Calculated properties

amorphous InGaZnO4 with 6.9 OH per nm², band of the antisymmetric Sn-C stretch of CH3 bonded to Sn (one mode per cell) at the reacting site after the step O-SnMe3* + H2O → O-SnMe2(OH)* + CH4 (earlier: SnMe4 binds at O-H and loses Me as CH4), 1.2 nm² cell; r2SCAN+rVV10 (remark: not checked against measurements; one small patch, and a learned potential made the glass; the product may have lower forms); IR intensity per cell from the dynamic dipole normal to the surface: 1.6 km/mol
amorphous Si3N4 with 4.3 NH2 and 4.3 NH per nm², band of the antisymmetric N-H stretch of weakly hydrogen-bonded NH2 bonded to Si (mixed with the symmetric N-H stretch of hydrogen-bonded NH2 bonded to Si; one mode per cell) at the reacting site before the step N-H* + SiMe3(NMe2) → N-SiMe3* + HNMe2, 1.2 nm² cell; rev-vdW-DF2 (remark: not checked against measurements; one small patch, and a learned potential made the glass); IR intensity per cell from the dynamic dipole normal to the surface: 2.5 km/mol
Si(100)-(2×1), with one OH and one H on each dimer, and every OH on the same side of the row, band of the bend of OH bonded to Si (mixed with the Si-O stretch of OH bonded to Si; 3 modes per cell) at the reacting site before the step O-H* + HfCl4 → O-HfCl3* + HCl, 1.2 nm² cell; PBEsol (remark: not checked against measurements; rough, from few k-points); absolute IR intensity A per cell (E ∥ surface, both directions summed): 330 km/mol
α-cristobalite SiO2(101) with 4.9 single silanols per nm², band of the Si-O stretch of OH bonded to In and Si (one mode per cell) at the reacting site after the step O-H* + InMe3 → O-InMe2* + CH4, 1.6 nm² cell; PBEsol (remark: not checked against measurements; the product may have lower forms); IR intensity per cell from the dynamic dipole normal to the surface: 55 km/mol